{"formula": "KMgH3", "sg": "Pm-3m", "case": "+1.5% biaxial strain in the (001) plane", "xc": "PBEsol", "density ρ [g/cm^3]": 1.725, "mean nearest-neighbour (NN) spacing [Å]": 2.157, "min. H–1NN distance [Å]": 1.970, "first-shell H bond distance (max.) [Å]": 2.014, "strain component in the direction normal to (001) [%]": -0.751}
{"formula": "β-FeB", "sg": "Pnma", "case": "spins alternating (010) planes", "xc": "PBE", "density ρ [g/cm^3]": 6.893, "mean nearest-neighbour (NN) spacing [Å]": 1.968, "experimental value": "FeB (Pnma): density 6.75 g/cm³"}
{"formula": "Fe4Ta2O9", "sg": "P-3c1", "case": "-0.75% biaxial strain in the (0001) plane", "xc": "PBE", "strain component in the direction normal to (0001) [%]": 0.781}
{"formula": "ordered InGa0.5Al0.5O3", "sg": "P-6m2", "case": "-0.75% biaxial strain in the (0001) plane", "xc": "WC", "theoretical minimum vertical band gap [eV]": 2.192}
{"formula": "Mo2ZrSe6", "case": "sheet, on the lattice of Hf2ZrSe6", "xc": "r2SCAN", "work function φ [eV]": 5.81}
{"formula": "Zr3HfO8", "sg": "I-42m", "xc": "HSE06", "theoretical electronic band gap [eV]": 5.85}
{"formula": "ordered Ga0.875Al0.125P", "sg": "P-4m2", "case": "+2.4% biaxial strain in the (001) plane, other dimensions held", "xc": "HSE06@PBE", "theoretical electronic band gap [eV]": 2.06}
{"formula": "ordered MgS0.5Te0.5", "sg": "P3m1", "xc": "HSE06", "theoretical electronic band gap [eV]": 2.39}